Calculated properties

MACE-MPA-0 (machine-learned potential) gives MgCu3O4 in P3m1 an E_form of -1.10 eV atom⁻¹.

DFT (LDA) gives ScLa3 in Imm2 (+1.2% uniaxial strain along [010]) (remark: doubtful: the average over energy may be far from the value at the Fermi level itself, and can even change the other way) a mean density of states in a window of roughly ±0.2 eV centred on EF of 1.838 states/eV per atom.